DFT results

Cs3NbO4 in Imm2, under biaxial strain of +0.75% in the (001) plane by vdW-DF -> average volume per atom 27.9 Å3/atom
Ag12In3Bi in Im-3m, uniaxial strain ∥ [001]: -2.4% by MS1 (remark: doubtful: the k-mesh, or the interpolation on it, may be too coarse) -> DOS within ~0.4 eV of E_F 0.298 states/eV per atom
Fe3CuO in Pm-3m by BEEF-vdW -> average volume per atom 11.4 Å3/atom
ZrPdSi in P63mc by PET-OMat-S (machine-learned potential) -> lowest optical phonon frequency at Γ (imaginary shown as negative) 115.0 cm^-1